First-principles data

orthorhombic LiNb2O5 (Cmcm, no. 63) by r2SCAN -> Li root mean square displacement (1D RMSD) at 0 K 0.096 angstrom, Nb root mean square displacement (1D RMSD) at 0 K 0.033 angstrom, O root mean square displacement (1D RMSD) at 0 K 0.058 angstrom
tetragonal ScIn(AsO4)2 (I-4m2, no. 119) by r2SCAN -> avg. on-site spring constant k of Sc 209 N/m, avg. on-site spring constant k of In 224 N/m, avg. on-site spring constant k of As 785 N/m, avg. on-site spring constant k of O 275 N/m
Zn(NH3)2Se4 (P21), electrons by HSE06 + SOC -> largest ratio of power factor to scattering time at room temperature 11 ×10¹⁰ W/(m K² s), largest ratio of power factor to scattering time at 600 K 22 ×10¹⁰ W/(m K² s), largest ratio of power factor to scattering time at 900 K 36 ×10¹⁰ W/(m K² s)
orthorhombic CsTmZnSe3 (Cmcm, no. 63) by r2SCAN+rVV10 -> √⟨u_a²⟩ of Cs at 298 K 0.131 angstrom, RMS atomic displacement (Cs, b axis, 298 K) 0.126 angstrom, 298 K rms displacement ⟨u_c²⟩^(1/2) of cesium atoms 0.172 angstrom, √⟨u_a²⟩ of Tm at 298 K 0.087 angstrom, RMS atomic displacement (Tm, b axis, 298 K) 0.116 angstrom, 298 K rms displacement ⟨u_c²⟩^(1/2) of thulium atoms 0.089 angstrom
C14 Laves phase SmRu2 by r2SCAN -> average phonon frequency of the Sm atoms 108 1/cm, average phonon frequency of the Ru atoms 135 1/cm
tetragonal Ba4Sb2O (I4mm, no. 107), evaluated at temperature T = 300 K by r2SCAN+rVV10 -> median heat-carrier MFP 21 nm, median vg of heat-carrying phonons 1.8 km s⁻¹, median phonon scattering time for heat-carrying modes 9.7 ps
orthorhombic AuAsS (Pca21, no. 29), evaluated at temperature T = 300 K by r2SCAN+rVV10 -> phonon frequency at 50% of cumulative κ_lat (grain size 100 nm) 50 1/cm, phonon frequency at 90% of cumulative κ_lat (grain size 100 nm) 96 1/cm
orthorhombic SmF3 (Pnma, no. 62), conduction-band electrons by r2SCAN + SOC -> Seebeck coefficient S at T = 900 K and doping concentration 1e+18 cm⁻³ -812 μV/K, Seebeck coefficient S at T = 900 K and doping concentration 1e+19 cm⁻³ -614 μV/K, Seebeck coefficient S at T = 900 K and doping concentration 1e+20 cm⁻³ -415 μV/K, Seebeck coefficient S at T = 900 K and doping concentration 1e+21 cm⁻³ -218 μV/K
Eu4OBr6 (P63mc) by r2SCAN+rVV10 and HSE06 -> peak electromechanical coupling k² of the shear thickness mode 0.6 %, maximum effective transverse piezoelectric coefficient e31,f 0.13 C/m2, maximum piezoelectric energy-harvesting figure of merit (FOM) 0.21 GPa
CdBeTe2 (I-42d) by r2SCAN+rVV10 and r2SCAN -> peak electromechanical coupling k² of the shear thickness mode 0.1 %, maximum effective transverse piezoelectric coefficient e31,f 0.05 C/m2, maximum piezoelectric energy-harvesting figure of merit (FOM) 0 GPa
orthorhombic BiInTe (Pnma, no. 62), conduction-band electrons by HSE06 + SOC -> Seebeck coefficient S at T = 600 K and doping concentration 1e+18 cm⁻³ -299 μV/K, Seebeck coefficient S at T = 600 K and doping concentration 1e+19 cm⁻³ -294 μV/K, Seebeck coefficient S at T = 600 K and doping concentration 1e+20 cm⁻³ -147 μV/K, Seebeck coefficient S at T = 600 K and doping concentration 1e+21 cm⁻³ -55 μV/K
LiFeSe4O10 (Pnc2) by r2SCAN+U -> avg. on-site spring constant k of Li 39 N/m, avg. on-site spring constant k of Fe 215 N/m, avg. on-site spring constant k of Se 498 N/m, avg. on-site spring constant k of O 220 N/m
tetragonal Ag2MgSnS4 (I-4, no. 82), p-type carriers by HSE06 + SOC -> Seebeck coefficient S at T = 600 K and doping concentration 1e+18 cm⁻³ 691 μV/K, Seebeck coefficient S at T = 600 K and doping concentration 1e+19 cm⁻³ 493 μV/K, Seebeck coefficient S at T = 600 K and doping concentration 1e+20 cm⁻³ 303 μV/K, Seebeck coefficient S at T = 600 K and doping concentration 1e+21 cm⁻³ 145 μV/K
γ-Zn3(PO4)2 (P21/c, no. 14) by r2SCAN (remark: without LO-TO splitting) -> ω_max(Γ) 1119 1/cm
CaMg3Si4O12 (C2) by r2SCAN (remark: signs depend on the cell's orientation) -> piezoelectric modulus d14 1.9 pC/N, piezoelectric modulus d16 0.7 pC/N, piezoelectric modulus d21 0.2 pC/N, piezoelectric modulus d22 2.2 pC/N, piezoelectric modulus d23 -1.0 pC/N, piezoelectric modulus d25 2.2 pC/N
tetragonal Ag2CdSiSe4 (I-42m, no. 121) by r2SCAN -> NLO coefficient d_powder 17.6 pm/V, maximum second-order NLO coefficient d for co-polarized fundamental and SH waves 24.1 pm/V, Miller's rule coefficient Δ 0.073 pm/V
monoclinic LaP2 (Cc, no. 9), conduction-band electrons by r2SCAN + SOC (remark: The undoped crystal's own electrons and holes change the coefficient by 10 μV/K or more up to 10¹⁸ per cm³ at 900 K, and the second set's often at heavier doping and lower temperature too. Those values hang on the gap, and on giving electrons and holes the same relaxation time. r2SCAN usually makes a gap too narrow. HSE06 gives these bands a gap of 1.02 eV) -> Seebeck coefficient S at T = 600 K and doping concentration 1e+18 cm⁻³ -532 μV/K, Seebeck coefficient S at T = 600 K and doping concentration 1e+19 cm⁻³ -338 μV/K, Seebeck coefficient S at T = 600 K and doping concentration 1e+20 cm⁻³ -161 μV/K, Seebeck coefficient S at T = 600 K and doping concentration 1e+21 cm⁻³ -62 μV/K
TmBi2O4I (P4/mmm), at 600 K by r2SCAN -> phonon frequency at 50% of cumulative κ_lat (grain size 100 nm) 70 1/cm, phonon frequency at 90% of cumulative κ_lat (grain size 100 nm) 323 1/cm
rhombohedral CH3NH3F (R3m, no. 160) by r2SCAN+rVV10 -> phonon free energy Fph(50 K) 246 meV atom⁻¹, phonon free energy Fph(100 K) 245 meV atom⁻¹, phonon free energy Fph(200 K) 238 meV atom⁻¹, phonon free energy Fph(298 K) 228 meV atom⁻¹, phonon free energy Fph(600 K) 181 meV atom⁻¹, phonon free energy Fph(1000 K) 85 meV atom⁻¹
MgCdSeS (R3m) by r2SCAN+rVV10 -> phonon free energy Fph(50 K) 33 meV atom⁻¹, phonon free energy Fph(100 K) 28 meV atom⁻¹, phonon free energy Fph(200 K) 8 meV atom⁻¹, phonon free energy Fph(298 K) -23 meV atom⁻¹, phonon free energy Fph(600 K) -159 meV atom⁻¹, phonon free energy Fph(1000 K) -398 meV atom⁻¹
trigonal BiInTeO6 (P-31c, no. 163) by r2SCAN -> highest LO frequency of the IR-active modes 687 1/cm
suredaite (PbSnS3), p-type carriers by r2SCAN + SOC (remark: The undoped crystal's own electrons and holes change the coefficient by 10 μV/K or more up to 10¹⁸ per cm³ at 900 K, and the second set's often at heavier doping and lower temperature too. Those values hang on the gap, and on giving electrons and holes the same relaxation time. r2SCAN usually makes a gap too narrow. HSE06 gives these bands a gap of 1.56 eV) -> Seebeck coefficient S at T = 900 K and doping concentration 1e+18 cm⁻³ 610 μV/K, Seebeck coefficient S at T = 900 K and doping concentration 1e+19 cm⁻³ 448 μV/K, Seebeck coefficient S at T = 900 K and doping concentration 1e+20 cm⁻³ 252 μV/K, Seebeck coefficient S at T = 900 K and doping concentration 1e+21 cm⁻³ 74 μV/K
triclinic AgC3O2N4H3 (P-1, no. 2) by r2SCAN+rVV10 (remark: without LO-TO splitting) -> ω_max(Γ) 3216 1/cm
huntite-type DyAl3(BO3)4 by r2SCAN -> band center of the strongest IR absorption 1261 1/cm, intensity of the strongest IR band 5066 km/mol, total infrared absorption intensity 17805 km/mol, highest LO frequency of the IR-active modes 1468 1/cm